{"compound": "H interstitial in amorphous In-Ga-Zn-O (In:Ga:Zn = 4:1:1)", "system": "sample #7, 174 atoms", "method": "r2SCAN + transition-state theory", "remark": "a learned potential made the glass; not checked against measurements", "ratio of the proton's diffusivity to the deuteron's (at 100 °C)": 2.6}
{"compound": "interstitial H in amorphous Ga-Zn oxide (Ga:Zn = 1:1)", "system": "162-atom sample no. 2", "method": "r2SCAN + transition-state theory", "remark": "a learned potential made the glass; not checked against measurements", "ratio of the proton's diffusivity to the deuteron's (at 100 °C)": 2.3}